Simulation summary

When the N_O substitutional defect near the amorphous SiO2–amorphous InGaZnO4 interface, model 2 (3.5 Å deep in a-InGaZnO4, measured from interface 1) is calculated with HISS (remark: one site in one model; the glass itself may hold the carrier; includes a wider rearrangement of the stack; an unsure charge correction; the same calculation in HSE06 missed its lab check), the thermodynamic charge-state transition energy (+5/-1) measured from the valence band top of amorphous InGaZnO4 is 2.73 eV. When Al on Ga's site near the interface of amorphous Al2O3 on amorphous InGaZnO4 (2.2 Å into the amorphous InGaZnO4 from interface 1, at a site bonded to 5 O) is calculated with HISS (remark: one site in one model; a metastable level in HSE06; includes a wider rearrangement of the stack; the same calculation in HSE06 missed its lab check), the thermodynamic charge-state transition energy (+1/0) measured from the valence band top of amorphous InGaZnO4 is 1.39 eV. When Ga-site Sn with added H close to the a-HfO2/a-InGaZnO4 interface (1.2 Å deep in a-InGaZnO4, measured from interface 1) is calculated with hybrid DFT (HSE06) (remark: one site in one model; one charge is only metastable; the glass itself may hold the carrier; includes a wider rearrangement of the stack; an unsure charge correction; this method missed its lab check), the thermodynamic charge-state transition energy (+2/0) measured from the valence band top of amorphous InGaZnO4 is 3.30 eV.